First-principles data

Y2ThSi12O4(10-17) surface (space group R-3m); r²SCAN; surface energy: 1.38 J m⁻²
Co3Ni7 (space group C2/m), (11-2) surface; r²SCAN; surface energy: 2.18 J m⁻²
RbNi2GaO6 (space group C2/m), (001) surface, no spin; r2SCAN+U; surface energy: 0.38 J m⁻²
OF2(100) surface (space group Aea2); r2SCAN+rVV10; surface energy: 0.09 J m⁻²
Zr2CI2(0001) surface (space group P3m1); r2SCAN+D4; surface energy: 0.12 J m⁻²
AgCuSnTe3(001) surface (space group P21/m); r2SCAN+rVV10; surface energy: 0.29 J m⁻²
Cs3H2I (space group P-3m1), (11-21) surface; r2SCAN+rVV10; surface energy: 0.23 J m⁻²
BaW6Te6(11-20) surface (space group P-6); r2SCAN+rVV10; surface energy: 0.39 J m⁻²
WO3(012) surface (space group P21/c); r2SCAN+U; surface energy: 0.56 J m⁻²
Zn2GaO2N(10-10) surface (space group P63mc); r²SCAN; surface energy: 1.44 J m⁻²
HfTa8Pt8AuGa9(2-1-11) surface (space group P31m); r²SCAN (remark: may be polar); surface energy: 2.03 J m⁻²
TlSn2Br5(001) surface (space group I4/mcm); r²SCAN (remark: may be polar); surface energy: 0.30 J m⁻²
Fe3Ni3B2(102) surface (space group P21); r²SCAN; surface energy: 2.54 J m⁻²
Rb2BrCl5(011) surface (space group P21/m); r²SCAN; surface energy: 0.12 J m⁻²
HgZn2AsI3(122) surface (space group Pmm2); r2SCAN+rVV10; surface energy: 0.29 J m⁻²
SiB4Se4(110) surface (space group I-4); r²SCAN; surface energy: 0.61 J m⁻²
B2NOF7 (space group P1), (210) surface; r2SCAN+rVV10; surface energy: 0.21 J m⁻²
half-Heusler HfIrSb (space group F-43m), (110) surface; r²SCAN; surface energy: 1.80 J m⁻²
GaSn9(501) surface (space group I-4); r²SCAN; surface energy: 0.68 J m⁻²
Bi2As (space group Imma), (071) surface; r2SCAN+rVV10 (remark: perhaps lowered by a distortion); surface energy: 0.39 J m⁻²
CoO2 (space group Pnma), (100) surface; r²SCAN; surface energy: 0.95 J m⁻²
Li3Lu3Mo2O12 (space group Ia-3d), (100) surface; r2SCAN+U; surface energy: 1.13 J m⁻²
Rb2TlP7(120) surface (space group P1); r2SCAN+rVV10; surface energy: 0.27 J m⁻²
CdZnSbAs (space group P21/c), (11-1) surface; r²SCAN; surface energy: 0.41 J m⁻²
Sc3ZnAl7Ge(010) surface (space group Pmmm); r²SCAN; surface energy: 1.28 J m⁻²
Sc2Ti3Sn3(10-10) surface (space group P63/mcm); r²SCAN; surface energy: 0.96 J m⁻²
Pb2SeS (space group R-3m), (10-14) surface; r²SCAN; surface energy: 0.24 J m⁻²
Sc2ReTc3(11-23) surface (space group P63/mmc); r²SCAN; surface energy: 2.60 J m⁻²
BaHg5(0001) surface (space group P6/mmm); r²SCAN (remark: perhaps lowered by a distortion); surface energy: 0.32 J m⁻²
Sr5Ru2O9 (space group I4/mmm), (001) surface; r²SCAN; surface energy: 0.78 J m⁻²
Tl3InSb2Te2Se4 (space group P3m1), (0001) surface; r²SCAN (remark: may be polar); surface energy: 0.34 J m⁻²
Ti2Ag5C(0001) surface (space group P-3m1); r²SCAN; surface energy: 0.88 J m⁻²